Relaxed structures from a DFT study of the reaction O-H* + SiH2(NEt2)2 → O-SiH2(NEt2)* + HNEt2 (first ligand exchange) on hydroxylated anatase TiO2(001), with 4.7 terminal OH per nm²

They can include metastable forms and reference structures, such as a clean host or a free molecule. Learned potentials proposed many of the starting structures, and made any amorphous part.

A slab (C8H34N2O78SiTi36), relaxed in r2SCAN+rVV10 with the first 63 atoms held:
159
Lattice="11.3252 0 0 0 11.3252 0 0 0 30" pbc="T T F"
H 8.209 0.358 6
H 1.219 0.565 6.51
H 5.074 3.08 6.616
O 7.602 0.597 6.709
H 11.316 2.146 6.725
O 0.296 0.587 6.818
O 3.492 0.589 6.821
H 3.692 1.567 6.768
H 7.426 2.144 6.76
O 11.254 3.138 6.787
O 4.137 3.077 6.883
O 7.269 3.125 6.881
O 0.017 5.879 7.621
O 3.733 5.895 7.627
O 7.56 5.909 7.598
O 11.28 9.149 7.622
O 3.805 9.166 7.598
O 7.571 9.197 7.658
Ti 11.31 4.165 8.206
Ti 3.755 10.856 8.22
Ti 7.536 10.867 8.233
Ti 3.772 4.221 8.28
Ti 7.527 4.213 8.252
Ti 11.322 10.812 8.269
Ti -0.001 7.499 8.414
Ti 3.772 7.538 8.405
Ti 7.549 7.511 8.417
O 5.666 11.151 8.643
O 1.909 3.917 8.657
O 9.411 4.004 8.693
O 9.453 11.131 8.65
O 5.644 4.198 8.778
O 5.663 7.532 8.775
O 9.434 7.519 8.785
O 1.884 7.566 8.78
O 1.871 10.9 8.752
O 3.765 3.738 10.233
O 7.541 3.722 10.218
O 11.323 3.737 10.187
O 7.551 11.246 10.197
O 11.315 11.25 10.237
O 3.781 11.277 10.204
O 3.774 7.502 10.328
O 7.546 7.479 10.333
O 11.324 7.494 10.337
Ti 1.874 3.714 10.639
Ti 9.431 3.734 10.633
Ti 5.655 11.305 10.639
Ti 9.438 11.298 10.65
Ti 5.659 3.75 10.664
Ti 1.887 7.501 10.727
Ti 5.658 7.518 10.728
Ti 9.437 7.509 10.728
Ti 1.89 11.271 10.658
O 1.876 1.839 11.058
O 5.665 1.846 11.059
O 9.434 1.844 11.06
O 1.883 5.615 11.093
O 5.657 5.631 11.125
O 9.435 5.617 11.103
O 1.894 9.389 11.119
O 5.66 9.404 11.093
O 9.427 9.398 11.096
O 5.637 11.283 12.598
O 9.448 11.298 12.638
O 1.879 3.726 12.675
O 5.67 3.728 12.693
O 9.413 3.729 12.682
O 1.869 7.511 12.673
O 5.665 7.516 12.697
O 9.432 7.509 12.687
O 1.883 11.293 12.652
Ti 1.874 9.412 13.04
Ti 5.658 9.41 13.026
Ti 9.438 9.416 13.029
Ti 5.649 1.83 13.067
Ti 1.868 1.854 13.115
Ti 9.454 1.864 13.107
Ti 1.871 5.606 13.095
Ti 5.664 5.591 13.123
Ti 9.429 5.598 13.127
O 3.768 9.412 13.429
O 7.545 9.434 13.421
O 11.32 9.419 13.433
O 7.545 1.818 13.504
O 3.772 1.868 13.528
O 3.775 5.633 13.533
O 11.315 5.599 13.548
O 11.315 1.87 13.553
O 7.536 5.635 13.585
O 5.665 1.346 14.949
O 1.889 6.003 15.001
O 1.881 9.383 14.995
O 5.661 9.413 14.978
O 9.43 9.367 14.977
O 1.908 1.578 15.065
O 9.393 1.632 15.089
O 5.626 5.764 15.129
O 9.445 5.849 15.081
Ti 3.773 9.39 15.342
Ti 7.546 9.375 15.341
Ti 7.53 1.34 15.438
Ti 11.316 9.388 15.364
Ti 3.79 1.366 15.482
Ti 0.005 6.058 15.525
Ti 3.764 6.072 15.486
Ti 0.002 1.405 15.579
Ti 7.552 6.042 15.564
O 3.796 7.748 16.144
O 7.528 7.751 16.153
O 11.312 7.754 16.18
O 3.762 11.01 16.16
O 7.589 11.008 16.16
O 11.285 10.995 16.201
O 7.119 2.486 16.837
O 4.108 2.455 16.868
H 3.852 3.423 16.934
H 0.142 3.931 16.927
O 0.233 4.944 16.895
O 3.39 4.921 16.894
O 0.028 2.41 16.962
H 6.152 2.511 16.998
H 7.49 4.039 17.002
O 7.599 5.027 17.01
H 2.435 4.886 17.086
H 1.782 9.544 17.743
H 8.837 1.435 18.001
H 2.08 11.222 18.088
H 9.689 11.232 18.118
H 10.724 9.068 18.323
H 10.974 1.822 18.415
H 9.715 3.975 18.464
H 4.085 9.909 18.636
C 1.959 10.246 18.563
C 9.289 0.737 18.702
H 1.339 7.576 18.826
H 8.275 3.247 19.18
H 7.469 11.087 19.157
N 10.484 1.444 19.286
C 11.193 9.092 19.316
C 3.229 9.875 19.313
C 9.264 3.646 19.4
H 11.15 6.951 19.445
N 0.758 10.252 19.419
C 0.552 7.757 19.559
C 8.26 0.273 19.708
H 3.163 8.875 19.741
H 9.133 4.525 20.032
H 10.383 9.226 20.042
C 10.141 2.644 20.122
H 3.413 10.584 20.124
Si 0.314 0.337 20.212
H 7.801 1.106 20.242
H 1.476 1.224 20.42
H 11.094 3.102 20.397
H 8.665 10.899 20.44
H 0.985 7.711 20.561
H 9.668 2.286 21.039
H 10.88 0.062 21.451

A slab (C8H34N2O78SiTi36), relaxed in r2SCAN+rVV10 with the first 63 atoms held:
159
Lattice="11.3252 0 0 0 11.3252 0 0 0 30" pbc="T T F"
H 8.209 0.358 6
H 1.219 0.565 6.51
H 5.074 3.08 6.616
O 7.602 0.597 6.709
H 11.316 2.146 6.725
O 0.296 0.587 6.818
O 3.492 0.589 6.821
H 3.692 1.567 6.768
H 7.426 2.144 6.76
O 11.254 3.138 6.787
O 4.137 3.077 6.883
O 7.269 3.125 6.881
O 0.017 5.879 7.621
O 3.733 5.895 7.627
O 7.56 5.909 7.598
O 11.28 9.149 7.622
O 3.805 9.166 7.598
O 7.571 9.197 7.658
Ti 11.31 4.165 8.206
Ti 3.755 10.856 8.22
Ti 7.536 10.867 8.233
Ti 3.772 4.221 8.28
Ti 7.527 4.213 8.252
Ti 11.322 10.812 8.269
Ti -0.001 7.499 8.414
Ti 3.772 7.538 8.405
Ti 7.549 7.511 8.417
O 5.666 11.151 8.643
O 1.909 3.917 8.657
O 9.411 4.004 8.693
O 9.453 11.131 8.65
O 5.644 4.198 8.778
O 5.663 7.532 8.775
O 9.434 7.519 8.785
O 1.884 7.566 8.78
O 1.871 10.9 8.752
O 3.765 3.738 10.233
O 7.541 3.722 10.218
O 11.323 3.737 10.187
O 7.551 11.246 10.197
O 11.315 11.25 10.237
O 3.781 11.277 10.204
O 3.774 7.502 10.328
O 7.546 7.479 10.333
O 11.324 7.494 10.337
Ti 1.874 3.714 10.639
Ti 9.431 3.734 10.633
Ti 5.655 11.305 10.639
Ti 9.438 11.298 10.65
Ti 5.659 3.75 10.664
Ti 1.887 7.501 10.727
Ti 5.658 7.518 10.728
Ti 9.437 7.509 10.728
Ti 1.89 11.271 10.658
O 1.876 1.839 11.058
O 5.665 1.846 11.059
O 9.434 1.844 11.06
O 1.883 5.615 11.093
O 5.657 5.631 11.125
O 9.435 5.617 11.103
O 1.894 9.389 11.119
O 5.66 9.404 11.093
O 9.427 9.398 11.096
O 1.89 11.292 12.649
O 5.644 11.283 12.599
O 9.444 11.297 12.637
O 1.882 3.726 12.675
O 5.674 3.727 12.692
O 9.415 3.73 12.681
O 1.874 7.512 12.673
O 5.664 7.517 12.698
O 9.44 7.509 12.688
Ti 1.878 9.411 13.042
Ti 5.66 9.41 13.029
Ti 9.444 9.415 13.031
Ti 5.652 1.829 13.07
Ti 1.881 1.853 13.107
Ti 9.445 1.865 13.099
Ti 1.872 5.607 13.096
Ti 5.667 5.59 13.123
Ti 9.436 5.6 13.127
O -0.001 9.424 13.44
O 3.771 9.416 13.436
O 7.549 9.424 13.423
O 7.544 1.82 13.506
O 3.778 1.865 13.527
O 11.316 1.861 13.537
O 3.777 5.629 13.532
O 11.318 5.601 13.55
O 7.54 5.634 13.583
O 5.667 1.356 14.958
O 1.912 1.567 15.049
O 1.892 6.019 14.999
O 1.885 9.389 15
O 5.665 9.435 14.98
O 9.433 9.379 14.978
O 9.393 1.632 15.079
O 5.631 5.761 15.125
O 9.448 5.855 15.084
Ti 7.551 9.378 15.342
Ti 7.534 1.34 15.447
Ti 3.776 9.398 15.352
Ti 11.321 9.404 15.375
Ti 0.003 1.411 15.53
Ti 3.79 1.362 15.491
Ti 0.009 6.087 15.53
Ti 3.768 6.076 15.481
Ti 7.555 6.041 15.561
O 7.525 7.749 16.145
O 3.812 7.75 16.135
O 11.307 7.775 16.188
O 3.749 11.013 16.188
O 7.598 11.014 16.159
O 11.293 11.022 16.194
O 0.043 2.481 16.872
O 4.087 2.456 16.874
O 7.137 2.471 16.87
H 3.841 3.427 16.933
H 0.163 3.984 16.889
O 3.398 4.927 16.892
O 0.245 4.997 16.916
H 6.174 2.48 17.043
H 7.447 4.032 16.988
O 7.591 5.017 17.007
H 2.447 4.915 17.107
H 1.953 9.665 17.876
H 1.362 0.696 18.223
H 10.847 2.228 18.213
H 9.221 3.597 18.198
H 10.073 0.218 18.385
H 8.63 1.219 18.399
H 0.473 9.75 18.838
C 1.542 9.973 18.838
H 2.876 0.331 19.022
C 9.487 0.906 18.998
C 1.797 0.13 19.052
N 10.343 2.129 19.182
C 9.577 3.431 19.214
H 10.308 4.218 19.414
H 2.021 9.364 19.607
H 7.645 2.771 19.934
H 1.123 3.318 19.931
H 8.401 10.71 20.016
H 7.981 4.482 20.124
C 8.425 3.488 20.191
C 9.047 0.225 20.277
N 1.231 0.637 20.312
Si 0.392 2.103 20.372
H 9.902 11.153 20.825
H 8.486 0.888 20.934
H 8.74 3.321 21.222
H 2.773 10.949 21.27
C 1.812 0.073 21.538
H 0.651 9.567 21.549
H 11.178 2.289 21.738
H 2.047 0.876 22.247
C 0.927 10.371 22.231
H 0.01 10.837 22.597
H 1.446 9.937 23.089

A slab (C8H34N2O78SiTi36), relaxed in r2SCAN+rVV10 with the first 63 atoms held:
159
Lattice="11.3252 0 0 0 11.3252 0 0 0 30" pbc="T T F"
H 8.209 0.358 6
H 1.219 0.565 6.51
H 5.074 3.08 6.616
O 7.602 0.597 6.709
H 11.316 2.146 6.725
O 0.296 0.587 6.818
O 3.492 0.589 6.821
H 3.692 1.567 6.768
H 7.426 2.144 6.76
O 11.254 3.138 6.788
O 4.137 3.077 6.883
O 7.269 3.125 6.881
O 0.017 5.879 7.621
O 3.733 5.895 7.627
O 7.56 5.909 7.598
O 11.28 9.149 7.622
O 3.805 9.166 7.598
O 7.571 9.197 7.658
Ti 11.31 4.165 8.206
Ti 3.755 10.856 8.22
Ti 7.536 10.867 8.233
Ti 3.772 4.221 8.28
Ti 7.527 4.213 8.252
Ti 11.322 10.812 8.269
Ti -0.001 7.499 8.414
Ti 3.772 7.538 8.405
Ti 7.549 7.511 8.417
O 9.453 11.131 8.65
O 5.666 11.151 8.643
O 1.91 3.917 8.657
O 9.411 4.004 8.693
O 5.644 4.198 8.778
O 5.663 7.532 8.775
O 9.434 7.519 8.785
O 1.884 7.566 8.78
O 1.871 10.9 8.752
O 3.765 3.738 10.233
O 7.541 3.722 10.218
O 11.323 3.737 10.187
O 7.551 11.246 10.197
O 11.315 11.25 10.237
O 3.781 11.277 10.204
O 3.774 7.502 10.328
O 7.546 7.479 10.333
O 11.324 7.494 10.337
Ti 1.874 3.714 10.639
Ti 9.431 3.734 10.633
Ti 5.655 11.305 10.639
Ti 9.438 11.298 10.65
Ti 5.659 3.75 10.664
Ti 1.887 7.501 10.727
Ti 5.658 7.518 10.728
Ti 9.437 7.51 10.728
Ti 1.89 11.271 10.658
O 1.876 1.839 11.058
O 5.665 1.846 11.06
O 9.434 1.844 11.06
O 1.883 5.615 11.093
O 5.657 5.632 11.125
O 9.435 5.617 11.103
O 1.894 9.389 11.119
O 5.66 9.404 11.093
O 9.427 9.398 11.096
O 1.888 11.294 12.65
O 5.641 11.283 12.598
O 9.441 11.298 12.635
O 1.885 3.725 12.673
O 5.67 3.727 12.693
O 9.414 3.728 12.681
O 1.873 7.512 12.675
O 5.663 7.518 12.698
O 9.436 7.51 12.688
Ti 1.879 9.411 13.041
Ti 5.655 9.409 13.03
Ti 9.437 9.415 13.03
Ti 5.65 1.827 13.07
Ti 1.877 1.852 13.11
Ti 9.447 1.862 13.103
Ti 1.875 5.604 13.095
Ti 5.668 5.589 13.123
Ti 9.432 5.598 13.126
O 3.769 9.42 13.438
O 7.545 9.429 13.424
O 11.321 9.431 13.433
O 7.542 1.824 13.506
O 3.775 1.866 13.531
O 11.317 1.867 13.544
O 3.779 5.633 13.532
O 11.318 5.598 13.543
O 7.538 5.634 13.583
O 5.665 1.34 14.954
O 1.891 5.999 14.999
O 1.881 9.392 14.996
O 5.66 9.427 14.982
O 9.43 9.384 14.978
O 1.91 1.571 15.057
O 9.392 1.608 15.076
O 5.633 5.76 15.129
O 9.448 5.855 15.077
Ti 7.545 9.378 15.344
Ti 7.529 1.335 15.442
Ti 3.77 9.4 15.357
Ti 11.318 9.406 15.362
Ti 0.003 1.409 15.548
Ti 3.788 1.362 15.492
Ti 0.009 6.075 15.518
Ti 3.771 6.075 15.483
Ti 7.557 6.042 15.565
O 3.801 7.748 16.135
O 7.531 7.751 16.15
O 11.311 7.77 16.166
O 3.746 11.012 16.189
O 7.59 11.008 16.17
O 11.294 11.009 16.217
O 7.143 2.487 16.844
O 0.011 2.47 16.891
O 4.102 2.468 16.862
H 3.849 3.437 16.926
H 0.126 3.977 16.912
O 3.399 4.932 16.899
O 0.222 4.991 16.915
H 6.18 2.518 17.017
H 7.522 4.044 17.015
O 7.62 5.033 17.017
H 2.447 4.909 17.101
H 8.831 1.429 18.088
H 9.681 11.223 18.124
H 10.975 1.882 18.27
H 0.475 9.315 18.288
H 1.515 0.258 18.497
H 10.164 7.465 18.452
H 9.755 3.988 18.563
C 9.361 0.738 18.742
H 9.362 8.998 18.79
N 10.615 1.44 19.187
C 10.116 8.297 19.155
C 0.159 8.95 19.267
H 8.403 3.219 19.398
H 7.62 11.066 19.43
C 9.41 3.617 19.528
H 0.903 8.2 19.559
Si 0.671 0.307 19.701
C 8.457 0.288 19.867
C 10.37 2.597 20.108
H 9.774 7.904 20.115
H 9.345 4.47 20.205
N 0.215 10.085 20.201
H 0.019 3.056 20.283
H 8.042 1.13 20.422
H 8.968 10.948 20.564
H 1.251 1.047 20.845
H 10.019 2.202 21.064
C 11.206 9.797 21.593
H 10.162 9.472 21.678
H 0.662 7.775 21.759
H 1.834 9.041 22.141
C 0.786 8.751 22.229
H 11.282 10.732 22.157
H 0.543 8.641 23.287

A slab (C4H23NO78SiTi36), relaxed in r2SCAN+rVV10 with the first 63 atoms held:
143
Lattice="11.3252 0 0 0 11.3252 0 0 0 30" pbc="T T F"
H 8.209 0.358 6
H 1.219 0.565 6.51
H 5.074 3.08 6.616
O 7.602 0.597 6.709
H 11.316 2.146 6.725
O 0.296 0.587 6.818
O 3.492 0.589 6.821
H 3.692 1.567 6.768
H 7.426 2.144 6.76
O 11.254 3.138 6.787
O 4.137 3.077 6.883
O 7.269 3.125 6.881
O 0.017 5.879 7.621
O 3.733 5.895 7.627
O 7.56 5.909 7.598
O 11.28 9.149 7.622
O 3.805 9.166 7.598
O 7.571 9.197 7.658
Ti 11.31 4.165 8.206
Ti 3.755 10.856 8.22
Ti 7.536 10.867 8.233
Ti 3.772 4.221 8.28
Ti 7.527 4.213 8.252
Ti 11.322 10.812 8.269
Ti -0.001 7.499 8.414
Ti 3.772 7.538 8.405
Ti 7.549 7.511 8.417
O 5.666 11.151 8.643
O 1.909 3.917 8.657
O 9.411 4.004 8.693
O 9.453 11.131 8.65
O 5.644 4.198 8.778
O 5.663 7.532 8.775
O 9.434 7.519 8.785
O 1.884 7.566 8.78
O 1.871 10.9 8.752
O 3.765 3.738 10.233
O 7.541 3.722 10.218
O 11.323 3.737 10.187
O 7.551 11.246 10.197
O 11.315 11.25 10.237
O 3.781 11.277 10.204
O 3.774 7.502 10.328
O 7.546 7.479 10.333
O 11.324 7.494 10.337
Ti 1.874 3.714 10.639
Ti 9.431 3.734 10.633
Ti 5.655 11.305 10.639
Ti 9.438 11.298 10.65
Ti 5.659 3.75 10.664
Ti 1.887 7.501 10.727
Ti 5.658 7.518 10.728
Ti 9.437 7.509 10.728
Ti 1.89 11.271 10.658
O 1.876 1.839 11.058
O 5.665 1.846 11.059
O 9.434 1.844 11.06
O 1.883 5.615 11.093
O 5.657 5.631 11.125
O 9.435 5.617 11.103
O 1.894 9.389 11.119
O 5.66 9.404 11.093
O 9.427 9.398 11.096
O 5.652 11.301 12.627
O 9.438 11.281 12.603
O 1.888 3.728 12.673
O 5.657 3.73 12.69
O 9.429 3.723 12.683
O 1.878 7.512 12.67
O 5.668 7.521 12.697
O 9.43 7.506 12.697
O 1.892 11.294 12.657
Ti 1.885 9.416 13.041
Ti 5.658 9.421 13.031
Ti 9.435 9.403 13.031
Ti 5.657 1.849 13.108
Ti 9.438 1.831 13.071
Ti 1.893 1.863 13.103
Ti 1.881 5.616 13.098
Ti 5.659 5.599 13.12
Ti 9.432 5.579 13.126
O 3.772 9.422 13.43
O 7.549 9.449 13.428
O 11.322 9.413 13.435
O 0.004 1.834 13.506
O 7.551 1.846 13.516
O 3.778 5.633 13.532
O 3.769 1.837 13.555
O 7.541 5.634 13.569
O 11.313 5.607 13.552
O 9.449 1.376 14.952
O 1.894 6.031 14.995
O 1.887 9.362 14.991
O 5.662 9.425 14.976
O 9.431 9.418 14.984
O 5.683 1.602 15.052
O 1.856 1.683 15.085
O 5.637 5.772 15.121
O 9.433 5.763 15.115
Ti 7.548 9.421 15.345
Ti 3.773 9.42 15.352
Ti 11.323 9.386 15.357
Ti 3.778 1.431 15.54
Ti 7.568 1.389 15.475
Ti 11.317 1.372 15.463
Ti 7.548 6.049 15.545
Ti 0.011 6.063 15.523
Ti 3.767 6.098 15.498
O 7.536 7.735 16.094
O 3.822 7.769 16.134
O 0.042 11.033 16.137
O 3.753 11.051 16.14
O 11.278 7.754 16.152
O 7.531 11.033 16.162
O 7.864 2.528 16.81
O 10.92 2.534 16.839
O 0.304 5.001 16.924
O 3.398 5.001 16.933
O 3.825 2.471 16.95
H 3.737 3.463 17.017
H 7.652 3.485 16.962
H 0.081 4.025 16.963
H 9.967 2.562 17.05
O 7.487 5.09 17.097
H 2.454 5.005 17.178
H 5.806 2.065 18.542
Si 7.139 5.48 18.696
H 5.735 5.943 18.749
H 9.843 4.656 18.776
H 8.089 6.564 19.027
H 8.606 2.534 19.398
C 5.886 2.029 19.629
N 7.268 4.13 19.717
C 9.755 4.298 19.806
H 6.705 1.36 19.895
H 4.962 1.595 20.018
C 8.522 3.439 20.012
H 10.65 3.711 20.016
H 5.205 4.037 19.985
C 6.081 3.424 20.208
H 9.752 5.169 20.462
H 8.482 3.103 21.057
H 6.152 3.358 21.303

A slab (C4H23NO78SiTi36), relaxed in r2SCAN+rVV10 with the first 63 atoms held:
143
Lattice="11.3252 0 0 0 11.3252 0 0 0 30" pbc="T T F"
H 8.209 0.358 6
H 1.219 0.565 6.51
H 5.074 3.08 6.616
O 7.602 0.597 6.709
H 11.316 2.146 6.725
O 0.296 0.587 6.818
O 3.492 0.589 6.821
H 3.692 1.567 6.768
H 7.426 2.144 6.76
O 11.254 3.138 6.787
O 4.137 3.077 6.883
O 7.269 3.125 6.881
O 0.017 5.879 7.621
O 3.733 5.895 7.627
O 7.56 5.909 7.598
O 11.28 9.149 7.622
O 3.805 9.166 7.598
O 7.571 9.197 7.658
Ti 11.31 4.165 8.206
Ti 3.755 10.856 8.22
Ti 7.536 10.867 8.233
Ti 3.772 4.221 8.28
Ti 7.527 4.213 8.252
Ti 11.322 10.812 8.269
Ti -0.001 7.499 8.414
Ti 3.772 7.538 8.405
Ti 7.549 7.511 8.417
O 5.666 11.151 8.643
O 1.909 3.917 8.657
O 9.411 4.004 8.693
O 9.453 11.131 8.65
O 5.644 4.198 8.778
O 5.663 7.532 8.775
O 9.434 7.519 8.785
O 1.884 7.566 8.78
O 1.871 10.9 8.752
O 3.765 3.738 10.233
O 7.541 3.722 10.218
O 11.323 3.737 10.187
O 7.551 11.246 10.197
O 11.315 11.25 10.237
O 3.781 11.277 10.204
O 3.774 7.502 10.328
O 7.546 7.479 10.333
O 11.324 7.494 10.337
Ti 1.874 3.714 10.639
Ti 9.431 3.734 10.633
Ti 5.655 11.305 10.639
Ti 9.438 11.298 10.65
Ti 5.659 3.75 10.664
Ti 1.887 7.501 10.727
Ti 5.658 7.518 10.728
Ti 9.437 7.509 10.728
Ti 1.89 11.271 10.658
O 1.876 1.839 11.058
O 5.665 1.846 11.059
O 9.434 1.844 11.06
O 1.883 5.615 11.093
O 5.657 5.631 11.125
O 9.435 5.617 11.103
O 1.894 9.389 11.119
O 5.66 9.404 11.093
O 9.427 9.398 11.096
O 5.649 11.301 12.626
O 9.435 11.282 12.606
O 1.886 3.728 12.672
O 5.653 3.73 12.689
O 9.431 3.723 12.683
O 1.874 7.511 12.671
O 5.669 7.521 12.698
O 9.429 7.507 12.695
O 1.891 11.294 12.657
Ti 1.883 9.416 13.039
Ti 5.655 9.42 13.03
Ti 9.435 9.403 13.029
Ti 5.65 1.847 13.11
Ti 9.431 1.832 13.075
Ti 1.89 1.862 13.105
Ti 1.881 5.614 13.099
Ti 5.66 5.595 13.118
Ti 9.434 5.579 13.123
O 3.769 9.42 13.427
O 11.319 9.416 13.434
O 7.548 9.455 13.425
O 0.002 1.83 13.509
O 7.547 1.849 13.52
O 3.779 5.638 13.531
O 3.765 1.837 13.557
O 7.541 5.631 13.563
O 11.314 5.606 13.552
O 9.444 1.397 14.961
O 5.678 1.597 15.049
O 1.895 6.009 15.001
O 1.884 9.362 14.99
O 5.659 9.433 14.974
O 9.43 9.409 14.984
O 1.854 1.687 15.089
O 5.641 5.755 15.121
O 9.433 5.776 15.109
Ti 3.771 9.418 15.349
Ti 7.544 9.429 15.339
Ti 11.321 9.385 15.356
Ti 3.777 1.428 15.547
Ti 7.561 1.4 15.484
Ti 11.317 1.374 15.466
Ti 7.549 6.049 15.537
Ti 0.012 6.06 15.526
Ti 3.772 6.091 15.497
O 7.513 7.735 16.076
O 3.824 7.764 16.127
O 0.035 11.032 16.134
O 3.746 11.045 16.141
O 11.289 7.752 16.154
O 7.53 11.038 16.158
O 7.828 2.532 16.829
O 10.927 2.531 16.85
O 0.279 5.005 16.935
O 3.425 4.997 16.939
O 3.838 2.455 16.964
H 3.768 3.447 17.038
H 7.648 3.497 16.972
H 0.068 4.027 16.973
H 9.978 2.55 17.072
O 7.52 5.112 17.108
H 2.488 5 17.204
H 9.31 8.739 17.636
Si 7.317 5.618 18.697
C 9.202 9.055 18.675
H 8.863 10.092 18.697
H 5.982 6.251 18.782
H 10.554 6.748 18.925
H 7.199 8.348 19.01
H 10.192 9.018 19.134
N 8.471 6.729 19.244
H 9.878 5.205 19.367
C 8.203 8.159 19.396
H 7.43 4.348 19.452
C 9.819 6.276 19.586
H 8.18 8.428 20.459
C 10.19 6.515 21.042
H 11.187 6.122 21.244
H 10.2 7.579 21.285
H 9.48 6.021 21.708

A slab (C4H23NO78SiTi36), relaxed in r2SCAN+rVV10 with the first 63 atoms held:
143
Lattice="11.3252 0 0 0 11.3252 0 0 0 30" pbc="T T F"
H 8.209 0.358 6
H 1.219 0.565 6.51
H 5.074 3.08 6.616
O 7.602 0.597 6.709
H 11.316 2.146 6.725
O 0.296 0.587 6.818
O 3.492 0.589 6.821
H 3.692 1.567 6.768
H 7.426 2.144 6.76
O 11.254 3.138 6.787
O 4.137 3.077 6.883
O 7.269 3.125 6.881
O 0.017 5.879 7.621
O 3.733 5.895 7.627
O 7.56 5.909 7.598
O 11.28 9.149 7.622
O 3.805 9.166 7.598
O 7.571 9.197 7.658
Ti 11.31 4.165 8.206
Ti 3.755 10.856 8.22
Ti 7.536 10.867 8.233
Ti 3.772 4.221 8.28
Ti 7.527 4.213 8.252
Ti 11.322 10.812 8.269
Ti -0.001 7.499 8.414
Ti 3.772 7.538 8.405
Ti 7.549 7.511 8.417
O 5.666 11.151 8.643
O 1.909 3.917 8.657
O 9.411 4.004 8.693
O 9.453 11.131 8.65
O 5.644 4.198 8.778
O 5.663 7.532 8.775
O 9.434 7.519 8.785
O 1.884 7.566 8.78
O 1.871 10.9 8.752
O 3.765 3.738 10.233
O 7.541 3.722 10.218
O 11.323 3.737 10.187
O 7.551 11.246 10.197
O 11.315 11.25 10.237
O 3.781 11.277 10.204
O 3.774 7.502 10.328
O 7.546 7.479 10.333
O 11.324 7.494 10.337
Ti 1.874 3.714 10.639
Ti 9.431 3.734 10.633
Ti 5.655 11.305 10.639
Ti 9.438 11.298 10.65
Ti 5.659 3.75 10.664
Ti 1.887 7.501 10.727
Ti 5.658 7.518 10.728
Ti 9.437 7.509 10.728
Ti 1.89 11.271 10.658
O 1.876 1.839 11.058
O 5.665 1.846 11.059
O 9.434 1.844 11.06
O 1.883 5.615 11.093
O 5.657 5.631 11.125
O 9.435 5.617 11.103
O 1.894 9.389 11.119
O 5.66 9.404 11.093
O 9.427 9.398 11.096
O 5.648 11.288 12.61
O 9.445 11.296 12.64
O 1.872 3.721 12.675
O 5.668 3.723 12.694
O 9.426 3.726 12.679
O 1.89 7.51 12.671
O 5.659 7.516 12.698
O 9.423 7.508 12.685
O 1.878 11.292 12.656
Ti 1.885 9.411 13.038
Ti 5.657 9.41 13.029
Ti 9.43 9.415 13.027
Ti 5.656 1.832 13.086
Ti 1.883 1.858 13.111
Ti 9.438 1.867 13.098
Ti 1.881 5.609 13.096
Ti 5.665 5.59 13.125
Ti 9.426 5.602 13.123
O 3.77 9.41 13.431
O 7.545 9.409 13.419
O 11.321 9.373 13.425
O 3.764 1.838 13.532
O 7.555 1.808 13.512
O 3.776 5.616 13.531
O 11.32 5.604 13.537
O 11.312 1.822 13.552
O 7.538 5.618 13.577
O 5.668 1.473 14.99
O 1.892 6.02 14.995
O 1.881 9.412 14.993
O 9.433 9.416 14.975
O 5.66 9.455 14.977
O 1.883 1.683 15.085
O 9.415 1.721 15.101
O 5.63 5.787 15.117
O 9.449 5.871 15.064
Ti 3.773 9.418 15.349
Ti 7.545 9.396 15.341
Ti 11.319 9.392 15.337
Ti 3.784 1.41 15.514
Ti 7.546 1.391 15.48
Ti 11.319 1.434 15.535
Ti 0.004 6.084 15.499
Ti 3.77 6.09 15.486
Ti 7.554 6.052 15.56
O 3.804 7.77 16.122
O 7.528 7.771 16.132
O 11.306 7.78 16.15
O 7.584 11.051 16.125
O 11.308 11.079 16.084
O 3.748 11.049 16.151
O 4.017 2.458 16.93
O 7.222 2.491 16.923
O 0.21 4.986 16.88
O 3.427 4.958 16.905
H 3.835 3.441 16.99
H 0.058 4.01 16.954
O 7.618 5.043 16.992
O 0 2.383 17.092
H 7.565 4.052 17.057
H 6.294 2.477 17.217
H 2.495 4.96 17.184
H 9.261 0.311 18.141
H 1.905 10.491 18.144
H 11.064 9.908 18.541
H 2.544 0.727 18.624
Si 0.232 2.056 18.726
C 1.893 11.237 18.952
N 0.53 0.427 19.097
H 1.442 2.829 19.086
C 9.423 11.166 19.114
H 8.753 10.307 19.177
C 10.857 10.702 19.275
H 10.347 2.567 19.396
H 9.133 0.55 19.89
H 3.481 10.295 20.061
C 2.455 10.626 20.227
H 10.977 10.241 20.262
H 1.877 9.76 20.552
H 2.455 0.036 21.034
